First-principles data

YAlS3 (R-3c), at 2.5 GPa by r²SCAN → mass per unit volume 3.720 g/cm^3, mean nearest-neighbour distance 2.428 Å, shortest Al nearest-neighbor distance 2.372 Å
ordered Sn0.5Si0.5O2 (P321, No. 150) by PBEsol → mass per unit volume 2.987 g/cm^3, mean nearest-neighbour distance 1.749 Å, lattice constant c 9.583 Å, mean Sn-site bond distance (CN = 4) 1.939 Å
B20 NiSi (P213), +1.2% uniaxial strain along [001] by PBEsol → mass per unit volume 6.444 g/cm^3, mean nearest-neighbour distance 2.344 Å, shortest Ni–X distance (X in the first shell) 2.344 Å, longest Ni bond length in the first coordination shell 2.435 Å, mean transverse strain ε_trans -0.489 % [experimental value: unstrained NiSi (Pnma): density = 5.99 g/cm³]
carbon dioxide (P6_422, No. 181) by r²SCAN → mass per unit volume 3.017 g/cm^3, mean nearest-neighbour distance 1.387 Å, unit-cell edge length a 4.255 Å, lattice constant c 4.635 Å, mean C-site bond distance (CN = 4) 1.387 Å [experimental value: CO2 (solid, Pa-3): density = 1564 kg/m³ (194.75 K, solid at sublimation point)]
Hf2WSiO8 (Pm, No. 6) by r²SCAN → mass per unit volume 8.794 g/cm^3, mean nearest-neighbour distance 1.922 Å, unit-cell edge length a 4.683 Å, b-axis lattice constant 2.991 Å, lattice constant c 9.393 Å, β (conventional cell) 90.10 deg
AlCuOS (R3m, No. 160) by PBEsol → mass per unit volume 4.696 g/cm^3, mean nearest-neighbour distance 2.139 Å, unit-cell edge length a 3.155 Å, lattice constant c 17.05 Å, mean Al-site bond distance (CN = 3) 1.977 Å
h-ScN (P63/mmc) by PBE → mass per unit volume 3.624 g/cm^3, mean nearest-neighbour distance 2.150 Å, unit-cell edge length a 3.724 Å, lattice constant c 4.499 Å, mean Sc-site bond distance (CN = 5) 2.190 Å [experimental value: ScN (cubic, Fm-3m): density = 4.21 g/cm³ (theoretical (fully dense) density)]
Fe2GeC4 (Fd-3m, No. 227) by PBEsol → mass per unit volume 5.695 g/cm^3, mean nearest-neighbour distance 1.921 Å, unit-cell edge length a 8.153 Å, average first-shell bond length around the C site 1.904 Å